Simulation summary

SnWO5 (I4mm) / LDA / E_f -1.90 eV atom⁻¹
platinum dioxide, isolated sheet, both in-plane lattice constants changed by +1.6% / MACE-MPA-0+D3(BJ) (machine-learned potential) / lowest optical-branch frequency at the BZ center (negative for an imaginary mode) 443.4 1/cm
zirconium dibromide, isolated sheet / HSE06 / calculated band gap 1.15 eV
orthorhombic indium gallium aluminum arsenide In2GaAlAs4 (Pmm2) / PBEsol / longest Ga–X distance (X = first-shell neighbor) 2.491 Å
tetragonal BaGeCl4 (P4/nmm) / HSE06@PBE / calculated lowest direct bandgap 3.965 eV
monoclinic titanium niobium nitride Ti5Nb2N7 (C2/m) / PBE / volume per atom 9.9 Å^3/atom
orthorhombic Cs2Pb2Br5I (Cmmm), (010) biaxial strain, ε = +1.6% / PBEsol / energy difference ΔE with respect to the unstrained lattice 3.171 meV/atom / average in-plane stress (tensile positive) 0.760 GPa
tetragonal W-Pt-Al compound W2PtAl5 (P4/mmm) / r2SCAN / E_f -0.19 eV atom⁻¹
tetragonal Nb2CN (P4/mmm), (001) biaxial strain, ε = -0.5% / r2SCAN / volume per atom 10.9 Å^3/atom
HfZrSnO6 (P3m1) / PBE / unit cell dimension a 3.576 Å / unit-cell edge length c 9.069 Å / density ρ 8.010 g/cm3 / average nearest-neighbour interatomic distance 2.201 Å
MnFe3 (Cmmm) / MEAM (force field) / modulus of rigidity (Hill average) 46.88 GPa / Hill-averaged Young's modulus 128.4 GPa / Poisson's ratio (Hill) 0.369 / longitudinal wave velocity of the polycrystalline aggregate 5.404 km/s / vt (polycrystal) 2.460 km/s / θD from elastic constants 361.4 K
ZrGeSi2O8 (C2/m), at 2 GPa / r2SCAN / direction-averaged hole mass mh (harmonic mean) 1.501 m_e
B2 ScAl (Pm-3m) / rev-vdW-DF2 / electronic DOS in a window of about ±0.2 eV centered on the Fermi energy 0.414 states/eV per atom / modulus of rigidity (Hill average) 39.38 GPa / Hill-averaged Young's modulus 100.8 GPa / single-crystal elastic constant C11 90.09 GPa / single-crystal elastic constant C12 69.77 GPa / single-crystal elastic constant C44 88.38 GPa
monoclinic La2SO6 (C2/c), +1.6% biaxial strain parallel to (010), zero out-of-plane strain / PBE / energy difference ΔE with respect to the unstrained lattice 4.186 meV/atom / average in-plane stress (tensile positive) 3.315 GPa
Ni4SiGe3 (Pmn21), -3% uniaxial strain along [001] / PET-OMat-S (machine-learned potential) / energy difference ΔE with respect to the unstrained lattice 3.268 meV/atom / uniaxial stress σ (positive in tension) -2.515 GPa
rhombohedral KNiP3O9 (R3), (11-20) biaxial strain, ε = -1.5% / CHGNet 0.3.0 (machine-learned potential) / energy difference ΔE with respect to the unstrained lattice 1.171 meV/atom / average in-plane stress (tensile positive) -0.878 GPa